## reaction Ni(acac)2* → Ni(CH3C(O)CC(CH3)O)(acac)* + H* on Al/Ni-terminated NiAl(110) precovered with 12.2 Al per nm², 1.64 nm² cell, acac: acetylacetonate
optB88-vdW//rev-vdW-DF2 results
remark: the same calculation in rev-vdW-DF2 missed its lab check on clean surfaces' barriers; an adsorbed state may be short-lived
transition-state energy relative to the adsorbed reactant: 1.35 eV

## Cl atom transfer from adsorbed SiClI to the Si-terminated NbSi2(10-12) surface, leaving SiI*
rev-vdW-DF2 results
remark: this method missed its lab check
transition-state energy relative to the adsorbed reactant: 0.35 eV

## splitting of chemisorbed AlHCl2 into adsorbed AlHCl and a chlorine adatom on Al-terminated θ-CuAl2(001)
RPBE//rev-vdW-DF2 results
transition-state energy relative to the adsorbed reactant: 0.19 eV
saddle-point energy with respect to the gaseous reactant: -0.98 eV

## the reaction cyclo[C(CH2CH3)(SiCl2)CHCHCHCH]* → (EtCp)* + SiCl2* on Si-terminated CoSi2(111)
RPBE//rev-vdW-DF2 results
transition-state energy relative to the adsorbed reactant: 0.48 eV

## decomposition of surface-bound CH2CHCHO to surface-bound CH2CHCO and hydrogen adatom on Ru(0001)
rev-vdW-DF2 results
remark: this method missed its lab check
transition-state energy relative to the adsorbed reactant: 0.20 eV
saddle-point energy with respect to the gaseous reactant: -2.23 eV

## the reaction SiHBr* → SiH* + Br* on Si-terminated tetragonal MoSi2(112)
rev-vdW-DF2 results
remark: this method missed its lab check
transition-state energy relative to the adsorbed reactant: 0.14 eV

## reaction TaCl* → Ta* + Cl* on N-terminated ε-TaN(10-11)
rev-vdW-DF2 results
remark: this method missed its lab check
transition-state energy relative to the adsorbed reactant: 0.74 eV

## dissociation step *CHCCCHCHC → *CHCHCCCH + *C on the (111) facet of NiSi terminated by both Ni and Si
optB88-vdW//rev-vdW-DF2 results
remark: the same calculation in rev-vdW-DF2 missed its lab check
transition-state energy relative to the adsorbed reactant: 1.29 eV

## *SiI3OCH(CH3)2 → *SiI2OCH(CH3)2 + *I on C54-TiSi2(111) (Si-terminated)
r2SCAN+rVV10//rev-vdW-DF2 results
remark: the same calculation in rev-vdW-DF2 missed its lab check
transition-state energy relative to the adsorbed reactant: 0.34 eV
saddle-point energy with respect to the gaseous reactant: -0.46 eV

## decomposition of surface-bound BF2 to surface-bound BF and fluorine adatom on Mo(321)
optB88-vdW//rev-vdW-DF2 results
remark: the same calculation in rev-vdW-DF2 missed its lab check
transition-state energy relative to the adsorbed reactant: 0.14 eV

## the reaction CH3NC(CH3)NCH2* → CH3NC(CH3)NCH* + H* on Co(0001)
RPBE//rev-vdW-DF2 results
transition-state energy relative to the adsorbed reactant: 0.43 eV
saddle-point energy with respect to the gaseous reactant: -0.45 eV

## dissociation of adsorbed OH into H* and O* on Rh(111) at an O precoverage of 11.9 nm⁻², periodic surface cell of 1.01 square nanometres
RPBE//rev-vdW-DF2 results
transition-state energy relative to the adsorbed reactant: 1.60 eV
E_a,rev (from separately adsorbed products): 0.96 eV
change in apparent activation energy relative to the clean surface, both measured from the gas phase: 1.36 eV